First-principles data

In2AlGaP2Sb2 (space group Cm), -1.6% biaxial strain in the (010) plane by PET-MAD-S 1.6 (machine-learned potential) (remark: without LO-TO splitting) -> highest-frequency Γ mode without LO–TO splitting 369 cm⁻¹
Mg3CdZn2O6 (space group P3m1) by WC -> hole effective mass (harmonic mean over directions) 0.822 mₑ
hexagonal CoPt5 (space group P-62m, #189) by EAM (force field) -> bulk modulus K 262 GPa
tetragonal FeNi4 (space group I4/m, #87) by optB88-vdW -> E_form -0.04 eV per atom
TaNb5 (space group Cmmm) by HSE06 -> V/N 17.9 Å3/atom
cubic Ar (argon) (space group Pm-3n, #223), at 6 GPa by LDA -> V/N 22.6 Å3/atom
tetragonal Zn2AsBr (space group P-4m2, #115) by PBEsol -> E_form -0.40 eV per atom
tetragonal BaSc2O2 (space group I4/mmm, #139) by HSE06 -> calculated bandgap energy 0.00 eV
tetragonal LuSc3S4F4 (space group I4mm, #107), +0.75% biaxial strain in the (110) plane by r²SCAN (remark: doubtful) -> εs 22.2
orthorhombic Hf2RuSi2 (space group Immm, #71) by r2SCAN+rVV10 -> E_form -0.92 eV per atom
RbKZn2As2 (space group P-3m1) by TASK -> me* 0.12 mₑ
trigonal ordered Si0.5Sn0.5 (space group P3m1, #156), +2.4% biaxial strain in the (10-10) plane, other dimensions held by HISS -> calculated bandgap energy 0.00 eV
orthorhombic Ba2CuO3 (space group Immm, #71) by mBEEF -> E_form -2.21 eV per atom
ZrTiAg (space group I4mm), -2% uniaxial strain along [100] by r²SCAN -> c-axis length 11.93 angstrom, D_calc 7.189 g cm⁻³, average distance from each atom to its closest neighbor 2.871 angstrom, minimum first-shell coordination distance d_min of Ti 2.829 angstrom, maximum distance from Ti to its first-shell neighbors 3.124 angstrom, average transverse strain 0.661 %
L12 NbRu3 (space group Pm-3m) by PBEsol -> D(E) averaged from about 0.2 eV below to about 0.2 eV above EF 1.066 states/eV per atom, avg. Fermi velocity vF 4.979 10⁵ m/s
LaYO3 (space group P-3m1) by r²SCAN -> V/N 15.0 Å3/atom
monoclinic Ba3SrGe2Se8 (space group Pm, #6) by HSE06 -> calculated bandgap energy 2.49 eV
tetragonal BaCaLa2Rh (space group P4/mmm, #123) by PBEsol -> E_form -0.23 eV per atom
tetragonal SrZnSi2N4 (space group I-4, #82) by PBEsol -> static refractive index n(0) averaged over directions 2.397, refractive index difference ne − no -0.108
orthorhombic Cu2SnSSe2 (space group Cmc21, #36) by PET-MAD-S 1.6 (machine-learned potential) -> E_form -0.36 eV per atom
cubic SrAg5 (space group F-43m, #216) by HSE06 -> calculated bandgap energy 0.00 eV
monoclinic HfTaTi4 (space group C2/m, #12) by r²SCAN -> D_calc 8.418 g cm⁻³, average distance from each atom to its closest neighbor 2.716 angstrom, Ta–neighbour distance averaged over the 14 closest atoms 3.028 angstrom
tetragonal AgCuIn2S4 (space group I-42m, #121) by r²SCAN -> V/N 22.8 Å3/atom
orthorhombic IrAlS (space group Pmn21, #31) by mBJ -> calculated min. direct gap 1.149 eV
normal spinel magnesium aluminium oxide, +2.4% uniaxial strain along [111] by PBEsol -> frequency of the lowest Γ-point optical mode (negative values denote imaginary frequencies) 245.0 cm⁻¹, average high-frequency dielectric constant 3.132, static refractive index n(0) averaged over directions 1.770, refractive index difference ne − no 0.015 [observed: unstrained MgAl2O4 (Fd-3m): electronic permittivity = 3 (square of refractive index); unstrained MgAl2O4 (spinel, Fd-3m): refractive index = 1.719 (at 589 nm, artificial)]
monoclinic BeZn3S2Se2 (space group Pm, #6) by rSCAN (remark: doubtful: it includes the strain energy of another functional's geometry) -> E_form -0.90 eV per atom
tetragonal ordered Mg0.5Cd0.5Se (space group P-4m2, #115) by PET-OMAD-S+D3(BJ) (machine-learned potential) -> E_form -0.82 eV per atom
Ga2Al2N3P (space group P3m1), +1.6% biaxial strain in the (0001) plane by vdW-DF2 -> D(E) averaged from about 0.2 eV below to about 0.2 eV above EF 0.050 states/eV per atom, strain energy per atom 5.791 meV per atom, average in-plane stress (tensile positive) 4.158 GPa
monoclinic Sr2Ca4Te3Se3 (space group C2/m, #12) by MACE-MPA-0 (machine-learned potential) -> vt (polycrystal) 2.481 km s⁻¹, θD from the mean sound velocity 259.3 K
tetragonal Mg2CdHgSe4 (space group I-4, #82) by PBEsol -> E_form -0.79 eV per atom
trigonal Sc2Ir3Zn (space group P-3m1, #164) by HSE06 -> frequency of the lowest Γ-point optical mode (negative values denote imaginary frequencies) 119.6 cm⁻¹
cubic CsKRbIrH6 (space group F-43m, #216) by RPA@r2SCAN (remark: doubtful: the cell and its end members may not have kept one structure) -> alloy formation enthalpy from the Fm-3m parent compounds Cs2RbIrH6 and K2RbIrH6 6.161 meV per atom